| compound | case | method | remark | result |
|---|---|---|---|---|
| 5-layer stack of MoS2 in AbA BaB AcA CaC AcA stacking | sites lettered from the bottom, anions in capitals | optB86b-vdW | not checked against measurements | valence band maximum with respect to the top-surface vacuum level -5.532 eV; conduction-band minimum (CBM) measured from the upper-surface vacuum level -4.562 eV |
| bilayer 3R-WS2 with stacking sequence AbA-BcB from bottom to top | at -4% biaxial strain, sites lettered from the bottom, anions in capitals | rev-vdW-DF2 with spin-orbit coupling | not checked against measurements | absolute K-point VBM position (referenced to the vacuum above) -5.605 eV; VBM weight on layer 1 from the bottom 1 %; VBM weight on layer 2 from the bottom 99 %; E_CBM at wave vector 0.54 × ΓK w.r.t. the vacuum above the top surface -4.391 eV; fraction of the CBM probability density in layer 1 from the bottom 57 %; fraction of the CBM probability density in layer 2 from the bottom 43 % |
| bilayer α-In2Se3 with AbBcA BaCcB stacking (tetrahedral sides facing away from each other) | at +2% biaxial strain, sites lettered from the bottom, anions in capitals | r2SCAN+rVV10 | not checked against measurements | E_VBM relative to the top-surface vacuum level, at k = Γ + 0.42(K − Γ) -5.323 eV; VBM weight on layer 1 from the bottom 51 %; VBM weight on layer 2 from the bottom 49 %; Γ-valley conduction band edge Ec relative to the vacuum level on the upper side -4.502 eV; fraction of the CBM probability density in layer 1 from the bottom 49 %; fraction of the CBM probability density in layer 2 from the bottom 51 % |
| bilayer 3R-WSe2 with stacking sequence AbA-BcB from bottom to top | under a vertical pressure of 1 GPa, sites lettered from the bottom, anions in capitals | optB86b-vdW | not checked against measurements | valence band maximum with respect to the top-surface vacuum level -5.149 eV; conduction-band minimum (CBM) measured from the upper-surface vacuum level -3.857 eV |
| a 4-layer stack of BN in Ab Bc Ab Bc stacking | sites lettered from the bottom, anions in capitals | rev-vdW-DF2 with spin-orbit coupling | not checked against measurements | absolute K-point VBM position (referenced to the vacuum above) -5.903 eV; VBM weight on layer 1 from the bottom 98 %; VBM weight on layer 2 from the bottom 0.00 %; VBM weight on layer 3 from the bottom 2 %; VBM weight on layer 4 from the bottom 0.00 %; conduction band minimum at M relative to the top vacuum level -1.590 eV |
| bilayer 3R-MoSe2 with stacking sequence AbA-BcB from bottom to top | at +2% biaxial strain, sites lettered from the bottom, anions in capitals | r2SCAN+rVV10 | not checked against measurements | valence-band maximum (VBM) at Γ vs. vacuum above the slab -5.283 eV; VBM weight on layer 1 from the bottom 46 %; VBM weight on layer 2 from the bottom 54 %; CBM energy at the K point referenced to the top-surface vacuum level -4.355 eV; fraction of the CBM probability density in layer 1 from the bottom 100 %; fraction of the CBM probability density in layer 2 from the bottom 0.00 % |
| 3-layer InSe with AbbA BccB CaaC stacking | sites lettered from the bottom, anions in capitals | r2SCAN+rVV10 | not checked against measurements | E_VBM relative to the top-surface vacuum level, at k = Γ + 0.15(K − Γ) -5.798 eV; VBM weight on layer 1 from the bottom 26 %; VBM weight on layer 2 from the bottom 49 %; VBM weight on layer 3 from the bottom 25 %; Γ-valley conduction band edge Ec relative to the vacuum level on the upper side -4.501 eV; fraction of the CBM probability density in layer 1 from the bottom 28 % |